Calculated properties

| formula | symmetry | system | theory | remark | result |
|---|---|---|---|---|---|
| Pt₂AgCu₅ | Cmmm | +0.75% (010) biaxial strain | DFT (PBE) | - | elastic strain energy 0.584 meV per atom; average in-plane normal stress (+ tensile, − compressive) 1.018 GPa |
| MoW₃S₈ | Imm2 | +0.8% (001) biaxial strain | PBE+D3(BJ) | - | longest Mo bond length in the first coordination shell 2.407 Å; (001) out-of-plane strain -0.205 % |
| NbPtS4 | P-3m1 | - | r²SCAN+rVV10 | - | density of states within about 0.2 eV of the Fermi energy 0.364 states/eV per atom |
| GeSi2N4 | Pm | +1% biaxial strain in the (100) plane | DFT (PBEsol) | - | directional harmonic mean hole mass ⟨1/mh*⟩⁻¹ 1.122 m_0; average in-plane normal stress (+ tensile, − compressive) 4.001 GPa |
| Sr₆CN₂Te | P4/mmm | - | PET-OMAD-S (machine-learned potential) | - | enthalpy of formation -0.42 eV per atom |
| scandium orthoniobate | Pmc2₁ | - | DFT (PBE) | - | atomic volume 11.3 Å³/atom |
| W₃MoCrN₅ | P3m1 | uniaxial strain ∥ [0001]: +1% | LAK | doubtful | maximum site-projected spin moment 2.079 μB |
| Ta₅NbC₃N₃ | Imm2 | - | DFT (PBEsol) | - | enthalpy of formation -0.81 eV per atom |